DFT (PBEsol) predicts that Ga2AlSb3 [Cm] has a volume of 29 Å³/atom.

PET-OMat-S+D3(BJ) (machine-learned potential) gives AlAs3Ga4P2 [R3m] a volume of 22 Å³/atom.